Relaxed structures from a DFT study of Rh(CH3C(O)CHC(CH2)O)(acac)2 adsorbed on Rh(100)

They can include metastable forms and reference structures, such as a clean host or a free molecule. Learned potentials proposed many of the starting structures, and made any amorphous part.

A slab (C15H20O6Rh126), relaxed in rev-vdW-DF2 with the first 75 atoms held:
167
Lattice="13.4753 0 0 0 13.4753 0 0 0 25" pbc="T T F"
Rh 0 0 6
Rh 2.695 0 6
Rh 5.39 0 6
Rh 8.085 0 6
Rh 10.78 0 6
Rh 0 2.695 6
Rh 2.695 2.695 6
Rh 5.39 2.695 6
Rh 8.085 2.695 6
Rh 10.78 2.695 6
Rh 0 5.39 6
Rh 2.695 5.39 6
Rh 5.39 5.39 6
Rh 8.085 5.39 6
Rh 10.78 5.39 6
Rh 0 8.085 6
Rh 2.695 8.085 6
Rh 5.39 8.085 6
Rh 8.085 8.085 6
Rh 10.78 8.085 6
Rh 0 10.78 6
Rh 2.695 10.78 6
Rh 5.39 10.78 6
Rh 8.085 10.78 6
Rh 10.78 10.78 6
Rh 1.348 1.348 7.906
Rh 4.043 1.348 7.906
Rh 6.738 1.348 7.906
Rh 9.433 1.348 7.906
Rh 12.128 1.348 7.906
Rh 1.348 4.043 7.906
Rh 4.043 4.043 7.906
Rh 6.738 4.043 7.906
Rh 9.433 4.043 7.906
Rh 12.128 4.043 7.906
Rh 1.348 6.738 7.906
Rh 4.043 6.738 7.906
Rh 6.738 6.738 7.906
Rh 9.433 6.738 7.906
Rh 12.128 6.738 7.906
Rh 1.348 9.433 7.906
Rh 4.043 9.433 7.906
Rh 6.738 9.433 7.906
Rh 9.433 9.433 7.906
Rh 12.128 9.433 7.906
Rh 1.348 12.128 7.906
Rh 4.043 12.128 7.906
Rh 6.738 12.128 7.906
Rh 9.433 12.128 7.906
Rh 12.128 12.128 7.906
Rh 0 0 9.811
Rh 2.695 0 9.811
Rh 5.39 0 9.811
Rh 8.085 0 9.811
Rh 10.78 0 9.811
Rh 0 2.695 9.811
Rh 2.695 2.695 9.811
Rh 5.39 2.695 9.811
Rh 8.085 2.695 9.811
Rh 10.78 2.695 9.811
Rh 0 5.39 9.811
Rh 2.695 5.39 9.811
Rh 5.39 5.39 9.811
Rh 8.085 5.39 9.811
Rh 10.78 5.39 9.811
Rh 0 8.085 9.811
Rh 2.695 8.085 9.811
Rh 5.39 8.085 9.811
Rh 8.085 8.085 9.811
Rh 10.78 8.085 9.811
Rh 0 10.78 9.811
Rh 2.695 10.78 9.811
Rh 5.39 10.78 9.811
Rh 8.085 10.78 9.811
Rh 10.78 10.78 9.811
Rh 4.034 1.348 11.746
Rh 6.745 1.344 11.736
Rh 9.436 1.338 11.726
Rh 12.136 1.343 11.724
Rh 1.368 1.356 11.742
Rh 4.039 4.041 11.723
Rh 6.751 4.031 11.728
Rh 12.111 4.049 11.727
Rh 1.348 4.055 11.739
Rh 4.036 6.74 11.715
Rh 6.73 6.742 11.708
Rh 9.42 6.739 11.721
Rh 12.121 6.744 11.733
Rh 1.339 9.415 11.744
Rh 4.043 9.435 11.721
Rh 6.741 9.44 11.72
Rh 9.446 9.417 11.735
Rh 12.128 9.427 11.733
Rh 1.359 12.13 11.723
Rh 4.047 12.132 11.735
Rh 6.754 12.14 11.743
Rh 9.429 12.119 11.729
Rh 12.118 12.135 11.724
Rh 9.436 4.023 11.758
Rh 1.32 6.729 11.762
Rh 0.01 2.702 13.517
Rh 5.393 2.709 13.527
Rh 2.718 5.406 13.548
Rh 5.388 5.4 13.543
Rh 8.041 5.418 13.54
Rh 8.069 8.092 13.544
Rh 0.007 10.797 13.536
Rh 2.702 10.77 13.547
Rh 10.785 10.787 13.541
Rh 0.015 13.454 13.53
Rh 5.387 13.474 13.546
Rh 8.087 0.019 13.647
Rh 8.085 2.73 13.614
Rh 10.804 2.69 13.598
Rh 10.7 5.384 13.606
Rh 13.468 5.377 13.626
Rh 0.032 8.091 13.624
Rh 2.725 8.086 13.554
Rh 5.392 8.086 13.553
Rh 5.4 10.778 13.553
Rh 8.088 10.767 13.551
Rh 2.715 2.71 13.656
Rh 10.789 8.114 13.658
Rh 2.7 13.447 13.651
Rh 10.829 13.444 13.661
C 9.578 0.18 15.572
C 8.309 0.911 15.642
O 11.257 2 15.605
O 8.273 2.237 15.553
C 10.804 6.837 15.561
O 13.024 7.844 15.562
C 10.967 0.664 15.676
O 12.374 4.964 15.65
C 11.101 5.397 15.696
C 11.71 7.972 15.677
C 2.638 0.024 15.775
C 2.86 2.515 15.822
C 2.018 1.329 15.932
H 9.797 7.055 15.928
H 3.931 2.321 15.956
Rh 13.121 3.035 15.958
H 9.483 12.642 15.971
H 11.732 10.073 16.121
H 2.033 12.667 16.149
H 3.69 13.445 16.084
H 6.238 0.684 16.178
O 0.751 1.37 16.201
H 12.858 13.182 16.183
C 2.429 3.809 16.274
H 4.423 4.648 16.287
O 1.206 4.152 16.422
C 7.221 0.319 16.519
H 10.17 3.582 16.457
H 9.116 5.012 16.454
C 11.261 9.154 16.511
H 10.169 9.275 16.512
H 7.221 12.696 16.504
C 10.148 4.664 16.61
H 3.098 5.832 16.569
C 11.844 13.303 16.581
H 11.402 12.311 16.732
C 3.443 4.806 16.759
H 11.612 9.007 17.549
H 11.934 0.334 17.56
H 7.374 0.667 17.557
H 10.438 4.887 17.654
H 3.554 4.679 17.852

A slab (C15H20O6Rh126), relaxed in rev-vdW-DF2 with the first 75 atoms held:
167
Lattice="13.4753 0 0 0 13.4753 0 0 0 25" pbc="T T F"
Rh 0 0 6
Rh 2.695 0 6
Rh 5.39 0 6
Rh 8.085 0 6
Rh 10.78 0 6
Rh 0 2.695 6
Rh 2.695 2.695 6
Rh 5.39 2.695 6
Rh 8.085 2.695 6
Rh 10.78 2.695 6
Rh 0 5.39 6
Rh 2.695 5.39 6
Rh 5.39 5.39 6
Rh 8.085 5.39 6
Rh 10.78 5.39 6
Rh 0 8.085 6
Rh 2.695 8.085 6
Rh 5.39 8.085 6
Rh 8.085 8.085 6
Rh 10.78 8.085 6
Rh 0 10.78 6
Rh 2.695 10.78 6
Rh 5.39 10.78 6
Rh 8.085 10.78 6
Rh 10.78 10.78 6
Rh 1.348 1.348 7.906
Rh 4.043 1.348 7.906
Rh 6.738 1.348 7.906
Rh 9.433 1.348 7.906
Rh 12.128 1.348 7.906
Rh 1.348 4.043 7.906
Rh 4.043 4.043 7.906
Rh 6.738 4.043 7.906
Rh 9.433 4.043 7.906
Rh 12.128 4.043 7.906
Rh 1.348 6.738 7.906
Rh 4.043 6.738 7.906
Rh 6.738 6.738 7.906
Rh 9.433 6.738 7.906
Rh 12.128 6.738 7.906
Rh 1.348 9.433 7.906
Rh 4.043 9.433 7.906
Rh 6.738 9.433 7.906
Rh 9.433 9.433 7.906
Rh 12.128 9.433 7.906
Rh 1.348 12.128 7.906
Rh 4.043 12.128 7.906
Rh 6.738 12.128 7.906
Rh 9.433 12.128 7.906
Rh 12.128 12.128 7.906
Rh 0 0 9.811
Rh 2.695 0 9.811
Rh 5.39 0 9.811
Rh 8.085 0 9.811
Rh 10.78 0 9.811
Rh 0 2.695 9.811
Rh 2.695 2.695 9.811
Rh 5.39 2.695 9.811
Rh 8.085 2.695 9.811
Rh 10.78 2.695 9.811
Rh 0 5.39 9.811
Rh 2.695 5.39 9.811
Rh 5.39 5.39 9.811
Rh 8.085 5.39 9.811
Rh 10.78 5.39 9.811
Rh 0 8.085 9.811
Rh 2.695 8.085 9.811
Rh 5.39 8.085 9.811
Rh 8.085 8.085 9.811
Rh 10.78 8.085 9.811
Rh 0 10.78 9.811
Rh 2.695 10.78 9.811
Rh 5.39 10.78 9.811
Rh 8.085 10.78 9.811
Rh 10.78 10.78 9.811
Rh 1.345 1.346 11.715
Rh 4.033 1.346 11.71
Rh 6.736 1.342 11.719
Rh 9.441 1.336 11.73
Rh 12.114 1.357 11.739
Rh 6.725 4.048 11.71
Rh 12.104 4.047 11.75
Rh 1.351 4.055 11.712
Rh 4.051 4.062 11.73
Rh 4.046 6.74 11.73
Rh 6.738 6.728 11.732
Rh 9.419 6.734 11.743
Rh 12.122 6.726 11.744
Rh 1.338 6.754 11.741
Rh 1.345 9.419 11.74
Rh 4.057 9.419 11.74
Rh 6.744 9.434 11.73
Rh 9.438 9.418 11.739
Rh 12.133 9.433 11.719
Rh 1.348 12.127 11.715
Rh 4.045 12.123 11.715
Rh 6.757 12.147 11.732
Rh 9.448 12.145 11.735
Rh 12.129 12.14 11.716
Rh 9.426 4.041 11.758
Rh 0.02 0 13.546
Rh 2.691 -0.001 13.547
Rh 0.023 2.692 13.527
Rh 2.684 2.699 13.545
Rh 5.334 2.679 13.523
Rh 8.022 2.68 13.527
Rh 2.71 5.391 13.543
Rh 0.013 10.805 13.536
Rh 5.398 10.797 13.542
Rh 8.094 10.802 13.533
Rh 10.793 10.798 13.53
Rh 5.354 13.467 13.544
Rh 10.818 2.724 13.627
Rh 0.054 5.366 13.563
Rh 8.107 5.387 13.596
Rh 0.029 8.116 13.636
Rh 2.709 8.087 13.555
Rh 5.405 8.097 13.642
Rh 8.098 8.11 13.588
Rh 10.799 8.143 13.615
Rh 2.707 10.784 13.55
Rh 5.412 5.347 13.695
Rh 10.85 5.398 13.714
Rh 8.03 13.448 13.729
Rh 10.81 13.46 13.698
O 7.541 2.196 15.52
C 10.751 6.917 15.548
O 7.597 8.059 15.544
O 7.627 5.258 15.643
H 13.471 5.853 15.616
C 5.619 6.636 15.601
C 6.272 7.952 15.643
C 11.537 8.16 15.635
O 12.865 8.162 15.567
C 11.49 0.067 15.738
C 8.995 0.22 15.723
C 7.704 0.843 15.693
C 10.299 0.868 15.658
O 10.465 2.214 15.701
Rh 8.996 3.628 15.748
C 6.261 5.322 15.701
C 11.28 5.581 15.865
H 9.708 7.023 15.866
H 5.59 0.465 15.967
H 12.419 0.601 15.959
H 4.609 6.647 16.02
H 11.297 10.26 16.017
H 5.917 10.018 16.139
H 9.021 12.688 16.15
H 11.414 12.544 16.176
H 5.787 3.284 16.265
H 12.904 4.259 16.305
C 12.72 5.34 16.263
H 9.842 9.274 16.427
C 10.94 9.298 16.434
C 6.556 0.236 16.46
O 10.457 4.757 16.489
H 4.529 8.947 16.506
C 5.625 9.019 16.505
H 6.66 12.622 16.537
C 5.587 4.311 16.597
H 4.501 4.473 16.619
H 12.901 5.77 17.266
H 6.522 0.673 17.475
H 5.996 8.912 17.541
H 11.303 9.233 17.476
H 5.989 4.422 17.622

A slab (C15H20O6Rh126), relaxed in rev-vdW-DF2 with the first 75 atoms held:
167
Lattice="13.4753 0 0 0 13.4753 0 0 0 25" pbc="T T F"
Rh 0 0 6
Rh 2.695 0 6
Rh 5.39 0 6
Rh 8.085 0 6
Rh 10.78 0 6
Rh 0 2.695 6
Rh 2.695 2.695 6
Rh 5.39 2.695 6
Rh 8.085 2.695 6
Rh 10.78 2.695 6
Rh 0 5.39 6
Rh 2.695 5.39 6
Rh 5.39 5.39 6
Rh 8.085 5.39 6
Rh 10.78 5.39 6
Rh 0 8.085 6
Rh 2.695 8.085 6
Rh 5.39 8.085 6
Rh 8.085 8.085 6
Rh 10.78 8.085 6
Rh 0 10.78 6
Rh 2.695 10.78 6
Rh 5.39 10.78 6
Rh 8.085 10.78 6
Rh 10.78 10.78 6
Rh 1.348 1.348 7.906
Rh 4.043 1.348 7.906
Rh 6.738 1.348 7.906
Rh 9.433 1.348 7.906
Rh 12.128 1.348 7.906
Rh 1.348 4.043 7.906
Rh 4.043 4.043 7.906
Rh 6.738 4.043 7.906
Rh 9.433 4.043 7.906
Rh 12.128 4.043 7.906
Rh 1.348 6.738 7.906
Rh 4.043 6.738 7.906
Rh 6.738 6.738 7.906
Rh 9.433 6.738 7.906
Rh 12.128 6.738 7.906
Rh 1.348 9.433 7.906
Rh 4.043 9.433 7.906
Rh 6.738 9.433 7.906
Rh 9.433 9.433 7.906
Rh 12.128 9.433 7.906
Rh 1.348 12.128 7.906
Rh 4.043 12.128 7.906
Rh 6.738 12.128 7.906
Rh 9.433 12.128 7.906
Rh 12.128 12.128 7.906
Rh 0 0 9.811
Rh 2.695 0 9.811
Rh 5.39 0 9.811
Rh 8.085 0 9.811
Rh 10.78 0 9.811
Rh 0 2.695 9.811
Rh 2.695 2.695 9.811
Rh 5.39 2.695 9.811
Rh 8.085 2.695 9.811
Rh 10.78 2.695 9.811
Rh 0 5.39 9.811
Rh 2.695 5.39 9.811
Rh 5.39 5.39 9.811
Rh 8.085 5.39 9.811
Rh 10.78 5.39 9.811
Rh 0 8.085 9.811
Rh 2.695 8.085 9.811
Rh 5.39 8.085 9.811
Rh 8.085 8.085 9.811
Rh 10.78 8.085 9.811
Rh 0 10.78 9.811
Rh 2.695 10.78 9.811
Rh 5.39 10.78 9.811
Rh 8.085 10.78 9.811
Rh 10.78 10.78 9.811
Rh 1.348 1.341 11.707
Rh 4.045 1.353 11.717
Rh 6.739 1.358 11.727
Rh 9.429 1.353 11.725
Rh 12.112 1.367 11.722
Rh 1.359 4.032 11.716
Rh 6.746 4.05 11.747
Rh 12.137 4.041 11.719
Rh 4.034 4.057 11.738
Rh 9.428 4.052 11.744
Rh 1.35 6.738 11.735
Rh 4.044 6.74 11.729
Rh 6.756 6.733 11.726
Rh 9.442 6.749 11.744
Rh 12.116 6.715 11.749
Rh 4.022 9.425 11.741
Rh 6.737 9.437 11.705
Rh 9.452 9.451 11.747
Rh 1.342 12.114 11.732
Rh 4.038 12.129 11.719
Rh 6.729 12.133 11.714
Rh 9.43 12.124 11.724
Rh 12.13 12.126 11.73
Rh 1.343 9.413 11.774
Rh 12.147 9.427 11.751
Rh 0.011 0.025 13.535
Rh 2.698 0.005 13.547
Rh 10.77 0.022 13.524
Rh 0.016 2.667 13.532
Rh 2.697 2.679 13.543
Rh 5.376 2.693 13.547
Rh 5.406 5.399 13.539
Rh 5.416 8.102 13.535
Rh 8.077 8.117 13.542
Rh 5.387 10.787 13.549
Rh 8.045 10.783 13.542
Rh 8.07 13.461 13.536
Rh 5.383 0 13.55
Rh 10.816 2.641 13.606
Rh 8.048 2.656 13.623
Rh 0.003 5.315 13.608
Rh 10.805 5.41 13.591
Rh 0.006 8.054 13.621
Rh 2.716 8.116 13.628
Rh 10.785 8.112 13.575
Rh 2.707 10.811 13.558
Rh 13.445 10.837 13.641
Rh 2.743 5.388 13.655
Rh 8.059 5.429 13.663
Rh 10.735 10.82 13.662
O 10.35 3.989 15.197
C 9.051 3.993 15.516
C 1.551 5.417 15.558
O 13.312 7.131 15.604
O 2.659 7.592 15.57
C 11.445 11.427 15.641
C 8.381 2.729 15.705
C 0.135 5.815 15.677
C 2.726 6.273 15.675
H 11.403 12.527 15.702
C 8.369 5.246 15.802
C 12.815 10.902 15.779
H 1.708 4.405 15.944
H 9.039 1.896 15.973
Rh 11.607 8.23 16.009
H 8.13 8.466 16.033
O 13.015 9.614 16.021
H 4.837 6.165 16.067
O 10.272 6.637 16.113
H 0.31 12.829 16.089
H 7.427 2.754 16.24
H 7.363 5.12 16.213
C 9.004 6.498 16.167
C 10.281 10.777 16.182
H 9.106 12.6 16.157
H 1.376 11.407 16.322
H 8.161 11.105 16.427
H 13.035 3.92 16.526
H 3.947 4.67 16.515
C 3.896 5.766 16.492
O 10.216 9.535 16.529
C 0.358 11.795 16.467
H 11.756 5.159 16.588
C 9.114 11.613 16.641
C 12.83 4.99 16.672
C 8.113 7.583 16.701
H 7.076 7.241 16.801
H 3.801 6.151 17.523
H 0.136 11.802 17.551
H 13.162 5.277 17.688
H 8.501 7.932 17.671
H 9.19 11.745 17.735

A slab (C15H20O6Rh126), relaxed in rev-vdW-DF2 with the first 75 atoms held:
167
Lattice="13.4753 0 0 0 13.4753 0 0 0 25" pbc="T T F"
Rh 0 0 6
Rh 2.695 0 6
Rh 5.39 0 6
Rh 8.085 0 6
Rh 10.78 0 6
Rh 0 2.695 6
Rh 2.695 2.695 6
Rh 5.39 2.695 6
Rh 8.085 2.695 6
Rh 10.78 2.695 6
Rh 0 5.39 6
Rh 2.695 5.39 6
Rh 5.39 5.39 6
Rh 8.085 5.39 6
Rh 10.78 5.39 6
Rh 0 8.085 6
Rh 2.695 8.085 6
Rh 5.39 8.085 6
Rh 8.085 8.085 6
Rh 10.78 8.085 6
Rh 0 10.78 6
Rh 2.695 10.78 6
Rh 5.39 10.78 6
Rh 8.085 10.78 6
Rh 10.78 10.78 6
Rh 1.348 1.348 7.906
Rh 4.043 1.348 7.906
Rh 6.738 1.348 7.906
Rh 9.433 1.348 7.906
Rh 12.128 1.348 7.906
Rh 1.348 4.043 7.906
Rh 4.043 4.043 7.906
Rh 6.738 4.043 7.906
Rh 9.433 4.043 7.906
Rh 12.128 4.043 7.906
Rh 1.348 6.738 7.906
Rh 4.043 6.738 7.906
Rh 6.738 6.738 7.906
Rh 9.433 6.738 7.906
Rh 12.128 6.738 7.906
Rh 1.348 9.433 7.906
Rh 4.043 9.433 7.906
Rh 6.738 9.433 7.906
Rh 9.433 9.433 7.906
Rh 12.128 9.433 7.906
Rh 1.348 12.128 7.906
Rh 4.043 12.128 7.906
Rh 6.738 12.128 7.906
Rh 9.433 12.128 7.906
Rh 12.128 12.128 7.906
Rh 0 0 9.811
Rh 2.695 0 9.811
Rh 5.39 0 9.811
Rh 8.085 0 9.811
Rh 10.78 0 9.811
Rh 0 2.695 9.811
Rh 2.695 2.695 9.811
Rh 5.39 2.695 9.811
Rh 8.085 2.695 9.811
Rh 10.78 2.695 9.811
Rh 0 5.39 9.811
Rh 2.695 5.39 9.811
Rh 5.39 5.39 9.811
Rh 8.085 5.39 9.811
Rh 10.78 5.39 9.811
Rh 0 8.085 9.811
Rh 2.695 8.085 9.811
Rh 5.39 8.085 9.811
Rh 8.085 8.085 9.811
Rh 10.78 8.085 9.811
Rh 0 10.78 9.811
Rh 2.695 10.78 9.811
Rh 5.39 10.78 9.811
Rh 8.085 10.78 9.811
Rh 10.78 10.78 9.811
Rh 4.048 1.343 11.722
Rh 6.747 1.341 11.716
Rh 9.428 1.333 11.733
Rh 12.116 1.337 11.72
Rh 1.345 1.36 11.711
Rh 1.343 4.048 11.72
Rh 4.042 4.047 11.731
Rh 6.74 4.048 11.723
Rh 9.435 4.029 11.717
Rh 12.122 4.037 11.719
Rh 6.722 6.728 11.741
Rh 9.434 6.725 11.706
Rh 12.151 6.743 11.741
Rh 1.352 9.434 11.735
Rh 6.734 9.425 11.75
Rh 9.43 9.425 11.716
Rh 12.134 9.429 11.732
Rh 1.336 12.141 11.721
Rh 4.03 12.126 11.725
Rh 6.74 12.119 11.723
Rh 9.432 12.128 11.736
Rh 12.138 12.113 11.739
Rh 4.034 6.737 11.758
Rh 1.364 6.754 11.775
Rh 4.063 9.454 11.769
Rh 2.67 0.032 13.528
Rh 13.463 0.016 13.546
Rh 5.407 2.685 13.515
Rh 8.093 2.688 13.547
Rh 13.456 2.685 13.545
Rh 8.114 5.375 13.542
Rh 10.776 5.38 13.55
Rh 13.454 5.359 13.548
Rh 8.103 8.044 13.54
Rh 10.762 8.064 13.534
Rh 10.769 10.771 13.535
Rh 5.356 0.088 13.584
Rh 2.679 2.674 13.561
Rh 10.771 2.686 13.553
Rh 2.67 5.349 13.626
Rh 5.421 5.373 13.643
Rh 2.706 8.099 13.633
Rh 5.394 8.067 13.593
Rh 13.47 8.055 13.623
Rh 8.131 10.73 13.621
Rh 5.398 10.807 13.613
Rh 2.709 10.857 13.618
Rh 8.04 13.405 13.649
Rh 10.778 13.472 13.559
Rh 13.442 10.772 13.651
O 5.807 12.354 15.165
C 1.25 10.739 15.541
C 7.133 12.553 15.473
C 2.679 4.553 15.616
O 0.15 8.56 15.564
O 3.03 9.067 15.626
H 2.891 3.474 15.746
C 0.075 9.879 15.664
C 2.671 10.366 15.691
C 7.902 11.307 15.677
H 5.254 3.844 15.822
C 5.171 4.939 15.756
C 3.802 5.44 15.849
H 1.078 11.751 15.919
H 8.281 8.067 15.995
O 6.071 9.8 16.028
C 7.341 10.017 16.044
H 1.737 4.863 16.08
Rh 4.834 8.121 16.077
H 11.452 9.967 16.103
H 8.906 11.476 16.08
H 6.807 1.086 16.224
H 7.592 3.922 16.244
O 3.528 6.652 16.23
C 6.284 5.642 16.338
C 7.342 0.17 16.513
C 12.394 10.38 16.504
H 12.331 11.477 16.517
H 3.172 12.292 16.523
H 8.41 0.404 16.634
O 6.306 6.893 16.606
C 8.285 8.99 16.607
H 4.497 11.105 16.599
H 8.393 5.449 16.738
H 9.311 9.372 16.652
C 3.416 11.231 16.679
C 7.473 4.854 16.815
H 12.517 10.007 17.537
H 6.947 13.293 17.485
H 7.939 8.694 17.61
H 3.091 10.941 17.695
H 7.317 4.597 17.878
